crystal & symmetry & functional & remark & alloy formation enthalpy from the Pc parent compounds GeSeS and SnSeS [meV/atom] \\
\hline
Sn3GeSe4S4 & P1 & HSE06+D3(BJ) & doubtful: it includes the strain energy of another functional's geometry & 0.775 \\